First-principles data

r2SCAN+D3(BJ) predicts that Br4 O1 Rb1 V1 [C2] has a unit cell dimension a of 12.30 Å, a unit-cell edge length b of 4.533 Å and a c-axis lattice parameter of 7.450 Å.
HSE12 gives the (100) facet of Au3 Cu2 Pd3 [Immm] (7.8 Å thick film) a calculated E_g of 0.0 eV.